{"formula": "gas-phase dissociative electron attachment e⁻ + Mo(NtBu)2Br2 → Mo(NtBu)Br2⁻ + NtBu", "xc": "r2SCAN-D4//ωB97X-D3(BJ)", "remark": "not checked against measurements; the double hybrid and the other functionals disagree; a ground state's spin is unsure", "thermodynamic threshold energy at 0 K [eV]": 2.93}
{"formula": "gas-phase reaction Al(iPr)3 + NH3 → Al(iPr)2(NH2) + C3H8", "xc": "transition-state theory on ωB97M-V//PBE0-D3(BJ)", "remark": "not checked against measurements; the barrier from the reactants' complex may be much higher", "log10 of the pseudo-first-order rate coefficient (s⁻¹) at 200 °C under 100 Pa of the co-reactant": 1.0, "log10 of the pseudo-first-order rate coefficient (s⁻¹) at 300 °C under 100 Pa of the co-reactant": 1.2, "log10 of the pseudo-first-order rate coefficient (s⁻¹) at 400 °C under 100 Pa of the co-reactant": 1.3}
{"formula": "TiSi₂", "sg": "Fddd", "case": "freestanding 1.98 nm (111) film, a < b < c setting, 32 atomic planes, Si-terminated top and bottom, as-cut spacing of 0.28 Å to the next Si plane, 300 K, I ∥ [1-10]", "xc": "r²SCAN", "remark": "not checked against measurements; partly reconstructed from the ideal cut", "ballistic electrical conductance per unit width with a rigid -0.2 eV shift of the Fermi level [G₀/nm]": 12.9, "ballistic electrical conductance per unit width with a rigid -0.1 eV shift of the Fermi level [G₀/nm]": 12.3, "ballistic electrical conductance per unit width with a rigid +0.1 eV shift of the Fermi level [G₀/nm]": 9.89, "ballistic electrical conductance per unit width with a rigid +0.2 eV shift of the Fermi level [G₀/nm]": 8.90}
{"formula": "4H-SiC", "case": "Sn(Si), 4H, hexagonal silicon site, neutral charge state, defect density 1e20 cm⁻³", "xc": "r2SCAN + T-matrix and Boltzmann transport", "remark": "this method missed its lab check", "⟨τph-def⁻¹⟩ at 2 THz (mass difference only) [ns⁻¹]": 0.96, "⟨τph-def⁻¹⟩ at 3 THz (mass difference only) [ns⁻¹]": 7.5, "⟨τph-def⁻¹⟩ at 4 THz (mass difference only) [ns⁻¹]": 53, "⟨τph-def⁻¹⟩ at 6 THz (mass difference only) [ns⁻¹]": 340, "⟨τph-def⁻¹⟩ at 8 THz (mass difference only) [ns⁻¹]": 80, "⟨τph-def⁻¹⟩ at 12 THz (mass difference only) [ns⁻¹]": 65}
{"formula": "TaSi₂", "sg": "P6₂22", "case": "Ta randomly substituted for Si, c = 12.2/100 per lattice site, or 18% relative to Si sites only, static ions, directional average", "xc": "r2SCAN + Kubo-Greenwood on PBEsol geometries", "remark": "not checked against measurements", "residual resistivity ρ0 [μΩ cm]": 203, "concentration-normalised residual resistivity of the defects [μΩ cm per % of sites]": 17}
{"formula": "zinc-blende BAs", "case": "Co(B), M_tot = 2 μ_B at q = 0, M_tot = 3 μ_B at q = -1", "xc": "r²SCAN", "remark": "such values missed their lab check", "photoluminescence linewidth at 0 K for recombination of a conduction-band electron with the defect in charge state 0 [eV]": 0.11, "luminescence band width at 0 K for capture of a hole by the defect with charge -1 [eV]": 0.07}
{"formula": "P42/nmc-phase HfO₂ whose cation sites are 12.5% Gd and whose O sites are 3.12% vacant, the vacancies compensating the dopant", "case": "film constrained in plane to the (111) net of the polar phase, biaxially strained by -2%, own lowest-energy orientation, alloy modeled by one Hf₂₈Gd₄O₆₂ SQS", "xc": "r2SCAN+rVV10", "remark": "not checked against measurements; the tetragonal cell is distorted, and is tetragonal only on average", "mean high-frequency relative permittivity": 4.67}
{"formula": "gas-phase dissociative electron attachment e⁻ + SiH2Me → SiHMe⁻ + H", "xc": "PBE0-D3(BJ)//ωB97X-D3(BJ)", "remark": "not checked against measurements", "thermodynamic threshold energy at 0 K [eV]": 2.12}
{"formula": "pristine CoSi₂(111) terminated by a complete Si–Co–Si triple layer", "case": "surface Si atom (bonded to 2 Co, and to 2 Cl and Ta of the adsorbate; 0.9 Å above the adsorbate-free surface's top heavy atom) beside reacted TaCl5 (split into Cl3Ta (on Co and Si), Cl (on Si) and Cl (on Co and Si)), adsorbate coverage of 0.91 per nm²", "xc": "r2SCAN on r2SCAN+rVV10 geometries", "remark": "other products may be lower", "Bader atomic charge q(Si) in the electronic ground state [e]": 1.16, "net Bader charge of the core-ionized silicon atom, core-hole charge included [e]": 0.47}
{"formula": "a-In-Zn-O (cation ratio In:Zn = 1:1)", "case": "O atom (bonded to 2 In and 2 Zn at 1.98 to 2.18 Å), undefected host, quenched structure no. 3", "xc": "HSE06 on r2SCAN geometries", "remark": "such values missed their lab check; a learned potential made the glass", "C_Q(¹⁷O) [MHz]": 3.78}
{"formula": "amorphous Al₂O₃ surface bearing 7.2 OH groups per nm²", "case": "reaction [C6H5O]* + MoO2Cl2 → Cl* + [C6H5O]MoO2Cl at a full inhibitor layer of phenol (bound by phenol + OH* → C6H5O* + H2O; 3.6 per nm²), surface cell area 1.11 nm²", "xc": "rev-vdW-DF2//r2SCAN+rVV10", "remark": "not checked against measurements; from a constrained structure, not a true saddle; one patch of a glass that a learned potential made; the products lie above the transition state; the slab has a lower form", "apparent activation energy relative to the separated reactants [eV]": 0.29}
{"formula": "a-In₂O₃:O_i", "case": "peroxo species when q = 0, r(O–In) = 2.12, 2.20 Å and, for the partner atom, r(O′–In) = 2.17, 2.21 Å", "xc": "HSE06 (relaxed in HSE06)", "remark": "a learned potential made the glass; not checked against measurements, and a related check on crystals missed; one site in one model", "(0/-1) defect level below the bottom of the conduction band [eV]": -0.13, "(-1/-2) defect level below the bottom of the conduction band [eV]": 0.62, "(0/-2) defect level above the top of the valence band [eV]": 1.90, "(0/-1) defect level above the top of the valence band [eV]": 2.28, "(-1/-2) defect level above the top of the valence band [eV]": 1.52}
{"formula": "a-Ga-Zn-O (cation ratio Ga:Zn = 1:1)", "case": "O atom (bonded to 1 Ga and 3 Zn at 1.93 to 2.06 Å), undefected host, quenched structure no. 2", "xc": "r²SCAN", "remark": "such values missed their lab check; a learned potential made the glass", "C_Q(¹⁷O) [MHz]": 2.23, "asymmetry parameter of the nuclear quadrupole interaction": 0.81}
{"formula": "diamond (C)", "case": "B(C)-V(C) complex, charge 0, spin 1/2, about Cs symmetry, nucleus: C with 4 C at 1.53 to 1.55 Å, 2.43 Å from the atom with the most spin, mean of 2 alike", "xc": "DD-PBE0 on HSE06 geometries", "remark": "may be spin-contaminated", "A_iso(¹³C) [MHz]": 24.9, "¹³C anisotropic hyperfine parameter b (A∥ = a + 2b) [MHz]": 4.09, "net unpaired spin inside the atomic Voronoi polyhedron [electrons]": 0.031}
{"formula": "amorphous Si₃N₄ with surface densities of 4.3 NH₂ and 4.3 NH per nm²", "case": "reaction N-[C2H6ClSi]* + HfCl4 → N-HfCl3* + [C2H6ClSi]Cl at a full inhibitor layer of dichlorodimethylsilane (bound by SiMe2Cl2 + H* → SiC2H6Cl* + HCl; 2.6 per nm²), less one molecule per cell,, 1.16 nm² slab cell, gas phase at 10 Pa", "xc": "transition-state theory on ωB97M-V//r2SCAN+rVV10", "remark": "not checked against measurements; an unconfirmed saddle; its edge-sharing tetrahedra may be unusually reactive; one patch of a glass that a learned potential made; the slab has a lower form; with estimated vibrations", "log10 of the net turnover frequency in s⁻¹ at 150 °C, neglecting competing reactions": -27.5, "log10 of the net turnover frequency in s⁻¹ at 250 °C, neglecting competing reactions": -19.8, "log10 of the net turnover frequency in s⁻¹ at 350 °C, neglecting competing reactions": -14.7}
{"formula": "CuAl₂", "sg": "I4/mcm", "case": "Cu-rich by 0.2 at.%", "xc": "r2SCAN + transition-state theory with r2SCAN vibrations", "remark": "this method missed its lab check on diffusion in compounds; a lower path may exist", "in-plane (basal) diffusion activation energy Q at 300 °C for net transport of entire formula units (not tracer diffusion) [eV]": 1.63, "log10[Df.u. (cm² s⁻¹)] for net mass transport, not tracer diffusion, at 100 °C, ⊥ c": -26.1, "log10[Df.u. (cm² s⁻¹)] for net mass transport, not tracer diffusion, at 300 °C, ⊥ c": -18.7, "log10[Df.u. (cm² s⁻¹)] for net mass transport, not tracer diffusion, at 400 °C, ⊥ c": -16.4, "in-plane (basal) D0 of the net-transport diffusivity of complete formula units, not tracer [cm²/s]": 5e-05, "ΔV* of the net-transport diffusivity of whole formula units (not tracer), in the basal plane [atomic volumes]": 1.00}
{"formula": "Ru interstitial in a-W₆₄B₂₀N₁₆", "case": "geometry-optimized from the largest cavities, site average", "xc": "r²SCAN", "remark": "this method missed its lab check; a learned potential made the glass; single hops understate the barrier to diffusion", "minimum single-hop barrier [eV]": 1.96, "dissolution energy at the saddle point of the lowest-barrier hop, relative to bulk Ru [eV]": 2.59}
{"formula": "reaction Ni(tmeda)Cl2* → Ni(CH3N(CH2)CH2CH2N(CH3)CH3)Cl2* + H* on Al/Ni-terminated NiAl(110) precovered with 12.2 Al per nm²", "case": "1.64 nm² cell, tmeda: tetramethylethylenediamine", "xc": "harmonic transition-state theory on rev-vdW-DF2", "remark": "this method missed its lab check on clean surfaces' barriers; only an estimate, as no saddle converged; may be too fast, as any rise to the separated fragments isn't counted", "base-10 logarithm of the reactive sticking coefficient at 300 °C": 0.0}
{"formula": "anatase TiO₂ co-doped with 1 La on Ti and 1 F on O sites per 16 formula units", "case": "lowest-energy configuration found, zero stress, space group Pm", "xc": "r2SCAN+rVV10", "remark": "not checked against measurements", "average Ti bond length [Å]": 1.937, "smallest nearest-neighbor distance around Ti [Å]": 1.723, "ECN of Ti": 5.7, "maximum displacement of titanium atoms from their ideal sites [Å]": 0.29, "average La bond length [Å]": 2.342, "smallest nearest-neighbor distance around La [Å]": 2.288}
{"formula": "GaN(0001), with three F for every four top Ga atoms", "case": "band of the Ga-F stretch of F bonded to Ga (3 modes per cell), 1.0 nm² surface cell", "xc": "GGA-PBEsol", "remark": "the slab has an unscreened polarization field", "mean harmonic wavenumber weighted by IR intensity [cm^-1]": 641}
{"formula": "non-crystalline InGaZnO₄ formed by cooling at 3 kelvin per picosecond", "case": "O atom (bonded to 3 In and 1 Ga; 3.02 Å from the defect) at interstitial H (charge -1; as a hydroxyl; nearest metals In at 2.5 Å, In at 2.5 Å, In at 2.7 Å, Zn at 2.8 Å and Zn at 2.8 Å)", "xc": "r²SCAN", "remark": "such values missed their lab check; a learned potential made the glass; it may ionize in a larger cell; metals trap two of the electrons, and in HSE06 such forms are almost never as stable as charge +1; includes a lasting rearrangement of the glass", "C_Q(¹⁷O) [MHz]": -2.35, "asymmetry parameter of the nuclear quadrupole interaction": 0.33}
{"formula": "hydroxylated α-cristobalite SiO₂(101) with 4.9 single silanols per nm²", "case": "reaction O-H* + Sb(OEt)3 → O-Sb(OEt)2* + EtOH (first ligand exchange), 1.63 nm² supercell", "xc": "RPBE//r2SCAN+rVV10", "remark": "r2SCAN+rVV10 missed its lab check on barriers; a lower path may exist", "Ea from the adsorbed state [eV]": 0.66, "TS energy vs. separated reactants [eV]": 0.69, "activation energy of the reverse reaction starting from the adsorbed products [eV]": 0.86, "Ea,overall incl. desorption (largest energy increase from any state to a later one) [eV]": 0.69}
{"formula": "α-In₂Se₃-like monolayer In₂S₃", "case": "biaxial strain ε = -2%, relaxation started from a polar configuration, tetrahedrally coordinated metal below and octahedrally coordinated metal above", "xc": "GGA-PBEsol", "remark": "not checked against measurements; another form is lower than the polar one", "valence band edge Ev relative to the vacuum above the top surface [eV]": -6.913, "EC − E_vac,top [eV]": -5.696}
{"formula": "the gas-phase dissociative electron attachment e⁻ + RuOI → RuO + I⁻", "xc": "CCSD(T)//ωB97X-D3(BJ)", "remark": "not checked against measurements; some of this molecule's thresholds have a large triples correction; a ground state's spin is unsure", "thermodynamic threshold energy at 0 K [eV]": -0.43}